Calculated properties

Ni₂Pt₃ (100) in P-1 (spin polarization neglected) was studied in DFT (r2SCAN), where its specific surface energy equals 1.80 J m-2.
Within DFT (r2SCAN), interstitial C in Fe2Pt in I41/amd is found to have a binding energy of a single interstitial C atom of -1.15 eV, a relaxation volume of one C interstitial of 2.9 Å³ and a ΔM_tot of the cell on adding one C atom of -1.77 Bohr magnetons.
Within DFT (r2SCAN), BaSr₂Au₈Sn₃ in C2/m is found to have a volume per atom of 24.0 Å³ per atom.
Sr2Cu2ThS5 in C2/m was studied in hybrid DFT (HSE06), where its ΔE for the lowest-energy site swap of two unlike atoms equals 0.87 eV.
TbMgSb in I4/mmm was studied in r2SCAN+rVV10, where its shear modulus G equals 40 GPa and its Young's modulus (Y) equals 100 GPa.
Mg3ZnS4 in Pmn21 was studied in DFT (r2SCAN), where its r2SCAN-calculated ε_inf equals 4.10.
Within r2SCAN, against HSE06's band edges, the Liᵢ defect in ν-DyBO₃ (remark: 4f levels left out) is found to have a donor ionization energy of 1.53 eV, an acceptor ionization energy ΔE_A from the valence band edge of 5.74 eV and a distance of the deepest charge transition level from the closer band edge of 1.53 eV.
Within RPBE, Zr₃GaC in Cmcm (remark: −1.01 eV and −1.05 eV on other faces) is found to have a H adsorption energy (RPBE) of -0.594 eV.
Na₂Pb(C₂O₄)₂ in C2/c was studied in DFT (r2SCAN), where its bulk modulus B equals 33 GPa.
Within hybrid DFT (HSE06), CdIn4Sb4S in R3m (remark: without spin-orbit coupling) is found to have a calculated band gap of 0.29 eV.
Within r2SCAN+U, Cr₂SnTeO₈ in Cmmm is found to have a heat of formation of -1.88 eV/atom.
Mg₂ScSbO₆ in R3 was studied in hybrid DFT (HSE06), where its magnetization M equals 0.00 μ_B/atom.
Within r2SCAN+rVV10, K2Pd3Se4 in Fddd is found to have a shear modulus G of 10 GPa and a Young's modulus (Y) of 28 GPa.
Within the study of a defect in DD-RSH-CAM (with r2SCAN+rVV10's lattice and size correction), K on In's site in In4As3P in Pmm2 is found to have a donor level below the CBM (DD-RSH-CAM) of 0.52 eV, a defect acceptor ionization energy E_A − E_V from DD-RSH-CAM of 0.48 eV and a deepest defect level from the nearest band edge (DD-RSH-CAM) of 0.22 eV.
Within PET-MAD, on structures that it relaxed and DFT didn't, the (001) surface of ε1-Cu3Ge in Pmmn (remark: on (001), next to Cu) is found to have an energy barrier for H₂S(ads) dissociation from a machine learning force field (MLFF), with structures optimised by the same model of 0.47 eV and a H₂S dissociation TS energy from a machine-learning potential on structures it optimized of -0.05 eV.
The (103) surface of tetragonal BaNi2As2 in I4/mmm was studied in the study of adsorption in BEEF-vdW (on RPBE's structures), where its standard deviation of the hydrogen adsorption energy over the BEEF-vdW ensemble equals 0.08 eV, its standard deviation of the sulfur adsorption energy over the BEEF-vdW ensemble equals 0.16 eV and its BEEF-vdW ensemble uncertainty in the adsorption energy difference between H and S equals 0.18 eV.